First-principles data

compound  case  theory  result
second transition state in the aqueous cleavage of the Si-N bond of Si(NHSiH₃)F₂-NHSiH₃ (a silicon nitride cluster model) by OH⁻ with N(CH₃)₄⁺  3 further explicit waters, etchant at 1 mol/L, its parts already together, associative path; at this point: H transfer  ωB97M-V/SMD//B3LYP-D4  Si-N Wiberg bond order (bond to the leaving group) 0.51; intrinsic atomic orbital charge on the central Si 1.87 e; intrinsic atomic orbital charge on the leaving N -1.03 e
the fifth intermediate in the aqueous cleavage of the Si-N bond of Si(NH2)2(OH)-NHSiH3 (a cluster model of silicon nitride) by HF with acetic acid  3 further explicit waters, etchant at 1 mol/L, its parts already together, associative path; at this point: adduct  ωB97M-V/SMD//B3LYP-D4  Si-N Wiberg bond order (bond to the leaving group) 0.43; intrinsic atomic orbital charge on the central Si 1.81 e; intrinsic atomic orbital charge on the leaving N -0.94 e; Si-F Wiberg bond order (new bond) 0.48
intermediate in the aqueous cleavage of the Si-N bond of Si(NH2)(OH)2-NH2 (a cluster model of silicon nitride) by HF2⁻ with NH4⁺  3 further explicit waters, etchant at 1 mol/L, its parts already together, associative path; at this point: adduct  ωB97M-V/SMD//B3LYP-D4  Si-N Wiberg bond order (bond to the leaving group) 0.42; intrinsic atomic orbital charge on the central Si 1.85 e; intrinsic atomic orbital charge on the leaving N -0.77 e; Si-F Wiberg bond order (new bond) 0.48
first intermediate of Si-N bond rupture by H2O aided by NH₃ in Si(CH₃)(NH₂)₂-NHSiH₃ (cluster representation of SiCN) in water  3 further explicit waters, etchant at 1 mol/L, associative path; at this point: adduct  ωB97M-V/SMD//B3LYP-D4  Si-N Wiberg bond order (bond to the leaving group) 0.73; intrinsic atomic orbital charge on the central Si 1.64 e; intrinsic atomic orbital charge on the leaving N -1.17 e; Si-O Wiberg bond order (new bond) 0.44